Within PBE0-D3(BJ)/SMD//B3LYP-D4 with no outer waters and a literature proton hydration energy, the aqueous equilibrium [PtCl2(OH)4]²⁻ + Cl⁻ + H⁺ ⇌ [PtCl3(OH)3]²⁻ + H2O (remark: not checked against measurements, and ωB97M-V/SMD's mean absolute error on binding constants is 8.1 log units) is found to have a log_10 K (25 °C) of 15.9.
the aqueous equilibrium [TaO(OH)4(H2O)]⁻ + C2H5NO2 ⇌ [TaO(C2H4NO2)(OH)3]⁻ + 2 H2O (ligand, in any protonation state: glycinate) was studied in r2SCAN-D4/SMD//B3LYP-D4 with 12 explicit outer waters (remark: not checked against measurements, and ωB97M-V/SMD's mean absolute error on binding constants is 1.8 log units), where its log_10 K (25 °C) equals 3.2.
Within PBE0-D3(BJ)/SMD//B3LYP-D4 with 12 explicit outer waters, the ligand-exchange equilibrium [HfF3(OH)(H2O)2] + HF ⇌ [HfF4(H2O)2] + H2O in water (remark: not checked against measurements, and ωB97M-V/SMD's mean absolute error on binding constants is 1.8 log units) is found to have a log_10 K (25 °C) of 4.3.
Within r2SCAN-D4/SMD//B3LYP-D4 with no outer waters, ligand exchange between [Sn(HO2)(OH)5]²⁻ and H2O2 in water (yielding [Sn(HO2)2(OH)4]²⁻ + H2O) (ligand, in any protonation state: peroxide) (remark: not checked against measurements, and ωB97M-V/SMD's mean absolute error on binding constants is 8.1 log units) is found to have a log_10 K (25 °C) of 2.8.
Within ωB97M-V/SMD//B3LYP-D4 with no outer waters, the ligand-exchange equilibrium [TiF3(OH)(H2O)2] + HF ⇌ [TiF4(H2O)2] + H2O in water (remark: not checked against measurements, and ωB97M-V/SMD's mean absolute error on binding constants is 8.1 log units) is found to have a log_10 K (25 °C) of 7.1 and a ΔrG⦵(25 °C) of -40.6 kJ/mol.
Within PBE0-D3(BJ)/SMD//B3LYP-D4 with no outer waters, the ligand-exchange equilibrium [BF2(OH)2]⁻ + HF ⇌ [BF3(OH)]⁻ + H2O in water (remark: not checked against measurements, and ωB97M-V/SMD's mean absolute error on binding constants is 8.1 log units) is found to have a log_10 K (25 °C) of 8.6.
Within ωB97M-V/SMD//B3LYP-D4 with no outer waters, complex formation in water (C4H6O6 + [WO4]²⁻ → [WO2(C4H3O6)(OH)(H2O)]²⁻) (ligand, in any protonation state: L-tartrate) (remark: not checked against measurements, and ωB97M-V/SMD's mean absolute error on binding constants is 8.1 log units) is found to have a log_10 K (25 °C) of 13.4 and a ΔrG⦵(25 °C) of -76.7 kJ/mol.
Within DLPNO-CCSD(T)/CBS//B3LYP-D4 plus ωB97M-V/SMD solvation with no outer waters, the formation of [Zr(C2H5NO2)(OH)2(H2O)4]²⁺ from [Zr(OH)2(H2O)6]²⁺ and C2H5NO2 with release of 2 H2O in aqueous solution (ligand, in any protonation state: glycinate) (remark: not checked against measurements, and ωB97M-V/SMD's mean absolute error on binding constants is 8.1 log units) is found to have a log_10 K (25 °C) of 7.6.
Within DLPNO-CCSD(T)/CBS//B3LYP-D4 plus ωB97M-V/SMD solvation with no outer waters, ligand exchange between [SiO2F(OH)]²⁻ and HF in water (yielding [SiO2F2]²⁻ + H2O) (remark: not checked against measurements, and ωB97M-V/SMD's mean absolute error on binding constants is 8.1 log units) is found to have a log_10 K (25 °C) of 9.2.
[Ge(OH)6]2- + C3H4O4 = [Ge(C3H2O4)(OH)4]2- + 2 H2O (aqueous) (ligand, in any protonation state: malonate) was studied in ωB97M-V/SMD//B3LYP-D4 with 12 explicit outer waters plus a DLPNO-CCSD(T) correction found without them (remark: not checked against measurements, and ωB97M-V/SMD's mean absolute error on binding constants is 1.8 log units; a species often fell apart among outer waters), where its log_10 K (25 °C) equals 15.2.
the aqueous equilibrium [Zr(OH)4(H2O)2] + H4SiO4 ⇌ [Zr(H3SiO4)(OH)3(H2O)2] + H2O (ligand, in any protonation state: silicate) was studied in PBE0-D3(BJ)/SMD//B3LYP-D4 with 12 explicit outer waters (remark: not checked against measurements, and ωB97M-V/SMD's mean absolute error on binding constants is 1.8 log units), where its log_10 K (25 °C) equals 5.0.
Within ωB97M-V/C-PCM//B3LYP-D4 with no outer waters, the formation of [Zr(C6H6O7)(H2O)5]²⁺ from [Zr(OH)2(H2O)6]²⁺ and C6H8O7 with release of 3 H2O in aqueous solution (ligand, in any protonation state: citrate) (remark: not checked against measurements, and ωB97M-V/SMD's mean absolute error on binding constants is 8.1 log units) is found to have a log_10 K (25 °C) of 10.7.
ligand exchange between [MoO2F3(OH)]²⁻ and HF in water (yielding [MoO2F4]²⁻ + H2O) was studied in ωB97M-V/SMD//B3LYP-D4 with no outer waters (remark: not checked against measurements, and ωB97M-V/SMD's mean absolute error on binding constants is 8.1 log units), where its log_10 K (25 °C) equals 8.1 and its ΔrG⦵(25 °C) equals -46.0 kJ/mol.
Within PBE0-D3(BJ)/SMD//B3LYP-D4 with no outer waters, the aqueous equilibrium [Ge(OH)6]²⁻ + C6H8O7 ⇌ [Ge(C6H4O7)(OH)2(H2O)]²⁻ + 3 H2O (ligand, in any protonation state: citrate) (remark: not checked against measurements, and ωB97M-V/SMD's mean absolute error on binding constants is 8.1 log units) is found to have a log_10 K (25 °C) of 27.9.
Within ωB97M-V/SMD//B3LYP-D4 with no outer waters, the aqueous equilibrium [VO(OH)3] + H3PO4 + H2O ⇌ [VO2(H2PO4)(H2O)3] (ligand, in any protonation state: phosphate) (remark: not checked against measurements, and ωB97M-V/SMD's mean absolute error on binding constants is 8.1 log units) is found to have a log_10 K (25 °C) of -3.5 and a ΔrG⦵(25 °C) of 20.1 kJ/mol.
the aqueous equilibrium [AsO2(HO2)2]⁻ + H2O2 + H2O ⇌ [As(HO2)3(OH)3]⁻ (ligand, in any protonation state: peroxide) was studied in r2SCAN-D4/SMD//B3LYP-D4 with no outer waters (remark: not checked against measurements, and ωB97M-V/SMD's mean absolute error on binding constants is 8.1 log units), where its log_10 K (25 °C) equals -0.5.